DFT results

formula, case, method, remark, log10(k_∞/cm³ molecule⁻¹ s⁻¹) at 100 °C, log10(k_∞/cm³ molecule⁻¹ s⁻¹) at 200 °C, log10(k_∞/cm³ molecule⁻¹ s⁻¹) at 300 °C, log10(k_∞/cm³ molecule⁻¹ s⁻¹) at 400 °C
gas-phase abstraction Rh(EtCp)(cod) + OH → Rh(cyclo[C(CH2CH2)CHCHCHCH])(cod) + H2O, "cod: 1,5-cyclooctadiene", transition-state theory with Eckart tunneling on PBE0-D3(BJ)//ωB97X-D3(BJ), not checked against measurements, -11.0, -11.3, -11.4, -11.5
the gas-phase protolysis Sn(N(CH3)2)4 + CH3OH → Sn(N(CH3)2)3(CH3O) + HN(CH3)2, -, transition-state theory with Eckart tunneling on ωB97M-V//ωB97X-D3(BJ), "this method missed its lab check on rates; overstated, as the saddle lies below the reactants", -14.0, -14.0, -14.0, -13.9
gas-phase abstraction Sc(Me-amd)Cp2 + H → Sc(CH3NC(CH3)NCH2)Cp2 + H2, "Me-amd: N,N'-dimethylacetamidinate", transition-state theory with Eckart tunneling on r2SCAN-D4//ωB97X-D3(BJ), not checked against measurements, -9.0, -9.3, -9.5, -9.7
gas-phase abstraction MoO2(acac)2 + OH → MoO2(CH3C(O)CHC(CH2)O)(acac) + H2O, acac: acetylacetonate, transition-state theory with Eckart tunneling on PBE0-D3(BJ)//ωB97X-D3(BJ), "not checked against measurements; overstated, as the saddle lies below the reactants", -10.7, -11.3, -11.6, -11.8